DFT results

Within RPBE, diffusion of Nb along the (11-21)[1-100] symmetric tilt GB in hcp Ru (remark: the same calculation in r2SCAN missed its lab check) is found to have an activation energy for diffusion along [1-100] (including any defect formation energy) of 3.00 eV, an activation energy for diffusion along [11-2-6] (including any defect formation energy) of 3.00 eV, a change in diffusion activation energy from bulk to boundary (direction of lowest activation energy) of -1.72 eV and an activation energy in the easiest direction minus the bulk value, plus the segregation energy of -2.04 eV.
Within DFT-PBEsol, P diffusion along the Σ3 (111)[1-10] symmetric tilt grain boundary in fcc Rh (remark: the same calculation in r2SCAN missed its lab check) is found to have an activation energy for diffusion along [1-10] (including any defect formation energy) of 2.29 eV, an activation energy for diffusion along [11-2] (including any defect formation energy) of 2.29 eV, a change in diffusion activation energy from bulk to boundary (direction of lowest activation energy) of -0.22 eV and an activation energy in the easiest direction minus the bulk value, plus the segregation energy of -0.30 eV.